Relaxed structures from a DFT study of Na on Mg's site next to interstitial H in MgO (Fm-3m)

They can include metastable forms, forms that only their symmetry keeps from distorting, and reference structures, such as a clean host or a free molecule. Many lattices were held, and may come from another functional. Learned potentials proposed many of the starting structures, and made any amorphous part.

A supercell with the defect (1 H, 38 Mg, 1 Na and 39 O atoms), relaxed in r2SCAN:
79
Lattice="-6.3057 4.2038 -6.3057 4.2038 6.3057 -6.3057 6.3057 -4.2038 -6.3057" pbc="T T T"
O 4.202 6.298 -16.806
Mg 2.111 4.202 -14.695
O 4.201 4.205 -14.716
Mg 6.305 4.209 -14.712
O 2.11 6.303 -14.708
Na 6.245 2.271 -12.672
O 8.476 2.045 -12.612
O -0.006 2.094 -12.606
Mg 2.079 2.112 -12.61
O 4.087 2.097 -12.613
Mg 0 4.198 -12.602
O 2.095 4.216 -12.609
Mg 4.207 4.207 -12.611
O 6.304 4.358 -12.614
O 0.013 6.313 -12.612
Mg 2.104 6.305 -12.611
Mg 0.011 8.412 -12.614
Mg 2.095 0.006 -10.503
O 4.21 -0.006 -10.505
O 8.379 -0.011 -10.535
O -2.107 2.096 -10.513
Mg -0.008 2.092 -10.513
O 2.089 2.103 -10.502
Mg 4.215 2.097 -10.528
Mg 8.387 2.088 -10.526
Mg -2.11 4.208 -10.516
O -0.002 4.192 -10.53
Mg 2.109 4.202 -10.521
O 4.212 4.198 -10.512
Mg 6.31 4.2 -10.529
O -2.113 6.312 -10.522
Mg 0.003 6.315 -10.532
O 2.115 6.305 -10.52
Mg 4.205 6.3 -10.503
Mg -2.087 8.405 -10.499
O 0.006 8.423 -10.519
O 6.306 2.048 -10.438
Mg 6.269 -0.038 -10.34
Mg 0.002 4.232 -8.482
O -0.003 6.301 -8.526
O 4.201 -2.104 -8.401
Mg 6.298 -2.129 -8.383
Mg -0.002 0.001 -8.41
O 2.097 0.02 -8.419
Mg 4.182 0.003 -8.383
O 6.301 -0.018 -8.358
Mg -2.099 2.104 -8.411
O -0.004 2.124 -8.394
Mg 2.1 2.103 -8.422
O 4.202 2.103 -8.401
Mg 6.312 2.109 -8.394
Mg -4.206 4.209 -8.415
O -2.091 4.207 -8.399
O 2.105 4.197 -8.406
Mg 4.23 4.2 -8.43
O 6.317 4.21 -8.411
O -4.219 6.311 -8.416
Mg -2.096 6.307 -8.401
Mg 2.082 6.299 -8.399
O 4.207 6.296 -8.413
Mg 4.186 -2.109 -6.303
O -0.011 0.013 -6.304
Mg 2.105 0.029 -6.304
O 4.215 0.016 -6.301
Mg 0.003 2.044 -6.295
O -2.088 2.127 -6.305
O 2.103 2.112 -6.309
Mg 4.228 2.087 -6.306
O -0.01 4.134 -6.315
Mg -6.295 4.202 -6.303
O -4.222 4.198 -6.307
Mg -2.173 4.235 -6.303
Mg 2.267 4.166 -6.343
O 4.251 4.184 -6.31
H 0.455 4.839 -5.848
O 2.101 0.019 -4.191
Mg -2.11 2.095 -4.2
O -0.008 2.108 -4.195
Mg 2.101 2.104 -4.196

A supercell with the defect (1 H, 38 Mg, 1 Na and 39 O atoms), relaxed in HSE06:
79
Lattice="-6.3057 4.2038 -6.3057 4.2038 6.3057 -6.3057 6.3057 -4.2038 -6.3057" pbc="T T T"
O 4.202 6.298 -16.805
Mg 2.111 4.202 -14.695
O 4.201 4.204 -14.716
Mg 6.306 4.21 -14.713
O 2.11 6.303 -14.707
Na 6.244 2.274 -12.674
O 8.478 2.044 -12.612
O -0.006 2.094 -12.605
Mg 2.079 2.113 -12.61
O 4.084 2.097 -12.614
Mg 0 4.198 -12.602
O 2.095 4.217 -12.609
Mg 4.206 4.208 -12.611
O 6.305 4.361 -12.614
O 0.013 6.313 -12.612
Mg 2.104 6.305 -12.611
Mg 0.011 8.412 -12.614
Mg 2.094 0.006 -10.504
O 4.21 -0.006 -10.505
O 8.377 -0.011 -10.536
O -2.107 2.096 -10.513
Mg -0.008 2.092 -10.512
O 2.088 2.103 -10.501
Mg 4.215 2.096 -10.527
Mg 8.387 2.087 -10.526
Mg -2.111 4.209 -10.517
O -0.002 4.192 -10.53
Mg 2.109 4.202 -10.521
O 4.213 4.198 -10.513
Mg 6.311 4.201 -10.528
O -2.114 6.313 -10.523
Mg 0.003 6.316 -10.532
O 2.116 6.305 -10.52
Mg 4.205 6.3 -10.503
Mg -2.086 8.405 -10.498
O 0.006 8.424 -10.519
O 6.306 2.046 -10.436
Mg 6.268 -0.039 -10.336
Mg 0.002 4.232 -8.484
O -0.002 6.301 -8.53
O 4.201 -2.104 -8.4
Mg 6.298 -2.13 -8.382
Mg -0.002 0.001 -8.41
O 2.097 0.02 -8.42
Mg 4.181 0.003 -8.382
O 6.301 -0.019 -8.356
Mg -2.099 2.104 -8.41
O -0.004 2.124 -8.394
Mg 2.1 2.103 -8.422
O 4.202 2.103 -8.401
Mg 6.312 2.11 -8.394
Mg -4.206 4.21 -8.415
O -2.09 4.207 -8.399
O 2.105 4.197 -8.406
Mg 4.231 4.2 -8.431
O 6.317 4.21 -8.411
O -4.22 6.311 -8.416
Mg -2.097 6.307 -8.402
Mg 2.082 6.299 -8.399
O 4.207 6.296 -8.413
Mg 4.187 -2.109 -6.303
O -0.011 0.013 -6.304
Mg 2.105 0.03 -6.303
O 4.215 0.016 -6.301
Mg 0.003 2.044 -6.295
O -2.088 2.127 -6.305
O 2.103 2.112 -6.31
Mg 4.229 2.087 -6.306
O -0.01 4.133 -6.315
Mg -6.296 4.202 -6.302
O -4.223 4.198 -6.307
Mg -2.174 4.235 -6.302
Mg 2.27 4.165 -6.344
O 4.252 4.184 -6.31
H 0.453 4.834 -5.848
O 2.101 0.02 -4.191
Mg -2.11 2.095 -4.2
O -0.008 2.108 -4.195
Mg 2.1 2.104 -4.196

A supercell with the defect (1 H, 38 Mg, 1 Na and 39 O atoms), relaxed in PBEsol:
79
Lattice="-6.3057 4.2038 -6.3057 4.2038 6.3057 -6.3057 6.3057 -4.2038 -6.3057" pbc="T T T"
O 4.2 6.298 -16.806
Mg 2.11 4.202 -14.696
O 4.2 4.205 -14.717
Mg 6.304 4.21 -14.713
O 2.109 6.303 -14.709
Na 6.24 2.274 -12.678
O 8.471 2.042 -12.611
O -0.009 2.093 -12.605
Mg 2.077 2.112 -12.61
O 4.084 2.098 -12.614
Mg -0.001 4.197 -12.601
O 2.094 4.216 -12.609
Mg 4.205 4.208 -12.612
O 6.304 4.36 -12.615
O 0.013 6.313 -12.613
Mg 2.104 6.305 -12.612
Mg 0.012 8.413 -12.615
Mg 2.094 0.006 -10.505
O 4.208 -0.007 -10.505
O 8.377 -0.012 -10.536
O -2.107 2.096 -10.512
Mg -0.009 2.093 -10.512
O 2.088 2.103 -10.503
Mg 4.214 2.096 -10.529
Mg 8.387 2.087 -10.527
Mg -2.11 4.208 -10.516
O -0.002 4.192 -10.53
Mg 2.108 4.202 -10.521
O 4.212 4.198 -10.513
Mg 6.31 4.2 -10.53
O -2.114 6.312 -10.522
Mg 0.002 6.315 -10.534
O 2.115 6.304 -10.52
Mg 4.205 6.299 -10.503
Mg -2.088 8.405 -10.5
O 0.005 8.423 -10.52
O 6.306 2.044 -10.443
Mg 6.266 -0.042 -10.34
Mg 0.004 4.234 -8.477
O -0.003 6.302 -8.529
O 4.201 -2.105 -8.401
Mg 6.298 -2.13 -8.383
Mg -0.002 0.001 -8.41
O 2.097 0.019 -8.42
Mg 4.181 0.002 -8.383
O 6.3 -0.019 -8.356
Mg -2.099 2.104 -8.41
O -0.004 2.126 -8.392
Mg 2.1 2.103 -8.423
O 4.202 2.102 -8.403
Mg 6.312 2.108 -8.394
Mg -4.205 4.209 -8.414
O -2.089 4.207 -8.398
O 2.105 4.197 -8.407
Mg 4.23 4.2 -8.431
O 6.317 4.209 -8.412
O -4.22 6.31 -8.416
Mg -2.097 6.307 -8.403
Mg 2.081 6.299 -8.4
O 4.205 6.295 -8.412
Mg 4.185 -2.11 -6.303
O -0.011 0.012 -6.304
Mg 2.105 0.031 -6.304
O 4.215 0.015 -6.301
Mg 0.004 2.048 -6.293
O -2.086 2.128 -6.305
O 2.103 2.111 -6.31
Mg 4.228 2.087 -6.307
O -0.002 4.142 -6.308
Mg -6.296 4.2 -6.302
O -4.223 4.198 -6.307
Mg -2.168 4.236 -6.301
Mg 2.265 4.163 -6.345
O 4.252 4.184 -6.311
H 0.475 4.854 -5.824
O 2.101 0.018 -4.191
Mg -2.11 2.093 -4.2
O -0.008 2.105 -4.195
Mg 2.101 2.103 -4.196

A supercell with the defect (1 H, 38 Mg, 1 Na and 39 O atoms), relaxed in RPBE:
79
Lattice="-6.3057 4.2038 -6.3057 4.2038 6.3057 -6.3057 6.3057 -4.2038 -6.3057" pbc="T T T"
O 4.2 6.299 -16.806
Mg 2.11 4.202 -14.697
O 4.201 4.204 -14.717
Mg 6.305 4.209 -14.712
O 2.11 6.303 -14.709
Na 6.243 2.269 -12.675
O 8.472 2.046 -12.612
O -0.009 2.093 -12.605
Mg 2.076 2.112 -12.61
O 4.086 2.098 -12.614
Mg -0.001 4.198 -12.601
O 2.095 4.216 -12.609
Mg 4.206 4.206 -12.612
O 6.304 4.359 -12.614
O 0.013 6.313 -12.613
Mg 2.104 6.305 -12.612
Mg 0.013 8.413 -12.615
Mg 2.094 0.006 -10.505
O 4.209 -0.006 -10.506
O 8.378 -0.011 -10.537
O -2.107 2.096 -10.512
Mg -0.009 2.093 -10.511
O 2.088 2.103 -10.502
Mg 4.213 2.097 -10.528
Mg 8.387 2.089 -10.526
Mg -2.11 4.207 -10.515
O -0.002 4.192 -10.53
Mg 2.108 4.202 -10.521
O 4.212 4.197 -10.513
Mg 6.31 4.198 -10.529
O -2.114 6.312 -10.522
Mg 0.002 6.315 -10.534
O 2.115 6.305 -10.52
Mg 4.205 6.299 -10.503
Mg -2.088 8.406 -10.5
O 0.006 8.424 -10.52
O 6.305 2.048 -10.442
Mg 6.267 -0.039 -10.342
Mg 0.004 4.234 -8.478
O -0.003 6.302 -8.527
O 4.201 -2.104 -8.402
Mg 6.298 -2.129 -8.384
Mg -0.001 0.001 -8.409
O 2.097 0.019 -8.42
Mg 4.182 0.002 -8.384
O 6.301 -0.018 -8.356
Mg -2.099 2.104 -8.411
O -0.003 2.126 -8.392
Mg 2.1 2.103 -8.422
O 4.201 2.103 -8.403
Mg 6.311 2.108 -8.394
Mg -4.205 4.209 -8.414
O -2.089 4.206 -8.397
O 2.104 4.198 -8.407
Mg 4.229 4.2 -8.43
O 6.318 4.21 -8.412
O -4.219 6.311 -8.416
Mg -2.097 6.307 -8.402
Mg 2.082 6.3 -8.4
O 4.205 6.295 -8.412
Mg 4.185 -2.111 -6.303
O -0.011 0.01 -6.304
Mg 2.106 0.031 -6.303
O 4.215 0.015 -6.301
Mg 0.004 2.045 -6.294
O -2.086 2.128 -6.305
O 2.103 2.112 -6.31
Mg 4.227 2.087 -6.306
O -0.006 4.139 -6.311
Mg -6.296 4.201 -6.303
O -4.223 4.199 -6.307
Mg -2.169 4.236 -6.301
Mg 2.264 4.166 -6.344
O 4.253 4.185 -6.31
H 0.47 4.839 -5.83
O 2.101 0.018 -4.191
Mg -2.11 2.094 -4.2
O -0.008 2.106 -4.196
Mg 2.101 2.103 -4.196
